Computed values

cyclo[C(CHCH)CHCHCHCH] adsorbed on Al-terminated RuAl(100) was studied in RPBE//rev-vdW-DF2 (remark: the same calculation in rev-vdW-DF2 missed its lab check), where its formation energy relative to CH₄(g) and H₂(g) equals 9.03 eV. The reaction HfCp2Me2 → Hf(C5H5)2Me* + Me* (HfCp2Me2 = bis(cyclopentadienyl)dimethylhafnium) at a full inhibitor layer of acetylacetone (enol) (bound by Hacac → C5H7O2* + ½ H2; 2.7 per nm²) on bare W(110) (1.48 nm² cell, gas at 10 Pa) was studied in transition-state theory on rev-vdW-DF2//r2SCAN+rVV10 (remark: not checked against measurements; a product has no bond to the surface, and might desorb; from a constrained structure, not a true saddle; other bonds change too; the inhibitors move aside, over an unknown barrier; with estimated vibrations), where its log10 of the net rate per site in s⁻¹ at 150 °C, ignoring competing reactions equals -26.3, its log10 of the net rate per site in s⁻¹ at 250 °C, ignoring competing reactions equals -22.0 and its log10 of the net rate per site in s⁻¹ at 350 °C, ignoring competing reactions equals -19.2. Within r2SCAN+rVV10, pseudomorphic silver on aluminum (110) (2 ML film) is found to have a Φ of 4.00 eV, a shortest interfacial bond length to substrate Al of 2.79 Å, an abs(ms) per atom in the topmost layer, Hirshfeld partitioning of 0.00 μ_B and a d-band center of the top layer relative to the Fermi level of -4.61 eV. Within r2SCAN+rVV10 on rescaled rev-vdW-DF2 geometries, stepped Rh(211) with one Rh atom at a depth of 0.7 Å replaced by C (relaxed C position: off-site) (remark: the same calculation in rev-vdW-DF2 missed its lab check on pure metals; the slab may have a lower magnetic state; metastable, as a structure with a displaced host atom lies lower) is found to have a substitution energy of C for Rh (C referenced to gas-phase CH₄ minus 2 H₂, Rh to solid Rh) of 2.61 eV and a seg. energy (ref. like site at depth 4.5 Å, negative favors this site) of -1.07 eV. the gas-phase reaction MgEt2 + H2O → MgEt(OH) + C2H6 was studied in PBE0-D3(BJ) (remark: not checked against measurements), where its ΔH_298K for the reaction equals -147.0 kJ mol⁻¹ and its molar reaction entropy Δ_rS_m at 298 K and 1 bar equals 10 J/(mol K). The reaction Si-C + HF → Si-F + H-C of one molecule with one Si-C bond in organosilicate glass (SiCOH) with 25% of the bridging O atoms replaced by CH₂ (Si₃₂C₁₆O₄₈H₃₂ supercell) (site selected as typical, Si–C distance 1.86 Å, first shell of 2 O and 2 C for the attacked Si, 2 H and 2 Si for the leaving C, Si–C–neighbor angles 107°, 110°, 115°) was studied in r2SCAN+rVV10 (remark: not checked against measurements; the glass is a bond-switching model), where its insertion energy of the intact molecule from the gas phase to a site beside the bond in the empty glass equals -0.53 eV. Within HSE06+D3(BJ)//r2SCAN+rVV10, a 4-atom Cu cluster on bare α-Al2O3(0001) (lowest form found, unreacted with the surface) (remark: the same calculation in r2SCAN+rVV10 missed its lab check; the flat form isn't level) is found to have an Eb/n relative to isolated adatoms (positive = attractive) of 1.21 eV, a cluster binding energy per atom with respect to atoms in vacuum (> 0 if bound) of 2.28 eV and a fragmentation energy, N → 2 + 2 atoms, both fragments adsorbed of 0.62 eV. An O atom (bonded to 3 In and 1 Zn; 2.82 Å from the defect) at an O vacancy (charge +2; the missing O was bonded to 2 In and 1 Zn; nearest metals In at 2.1 Å, Zn at 2.2 Å, In at 2.3 Å, Zn at 2.9 Å and In at 2.9 Å) in amorphous In-Zn oxide (In:Zn = 1:1) was studied in r²SCAN (remark: not checked against measurements; a learned potential made the glass; without the cell's charged background, about 0.2 eV higher per unit of positive charge; with the core hole its sign may differ), where its initial-state O 1s core-level shift (CLS) from the mean O binding energy in the defect-free film equals 0.68 eV and its ΔEB(O 1s, initial state) with respect to the same site in the defect-free cell equals 0.21 eV. the gas-phase dissociative electron attachment e⁻ + TiCp2Cl2 → TiCpCl2 + Cp⁻ was studied in PBE0-D3(BJ)//ωB97X-D3(BJ) (remark: not checked against measurements), where its 0 K thermochemical threshold energy equals 0.51 eV. Within B2GP-PLYP-D3(BJ)//ωB97X-D3(BJ), the gas-phase dissociative ionization e⁻ + SiMe(CF3) → Si(CF3)⁺ (rearranged) + CH3 + 2 e⁻ (remark: not checked against measurements) is found to have a 0 K thermochemical threshold energy of 9.74 eV. Interstitial Ni in anatase TiO2 (I41/amd) was studied in r²SCAN, where its QTAIM charge of the Ni atom with the defect in the +4 charge state equals 1.52 e, its QTAIM charge of the Ni atom with the defect in the +3 charge state equals 1.37 e and its QTAIM charge of the Ni atom with the defect in the +1 charge state equals 0.85 e. A Sn_Si-Zn_Si pair in Si-I (charge -1, spin 1/2, about C3v symmetry, nucleus: Si with 3 Si at 2.34 to 2.35 Å and 1 Sn at 2.53 Å, 2.53 Å from the atom with the most spin, mean of 3 alike) was studied in HSE06 (remark: the isotropic part lacks core polarization), where its isotropic ²⁹Si hyperfine parameter A_iso equals -3.90 MHz and its anisotropic HF interaction constant b for ²⁹Si (defined by A∥ = a + 2b) equals -3.69 MHz.